Computed values

crystal, case, functional, remark, Zr 3d5/2 core-level shift with respect to the substrate line [eV]
pristine monoclinic ZrO2(-111), "surface Zr atom (bonded to 6 O, and to Br of the adsorbate; 1.3 Å below the adsorbate-free surface's top heavy atom) beside reacted HBr (split into Br (on Zr) and H (on O)), at a coverage of 0.75/nm²", PBEsol ΔSCF on r²SCAN+rVV10 geometries, "its lab check passed, but had no case like this; other products may be lower; less sure for a transition metal in a compound", 0.01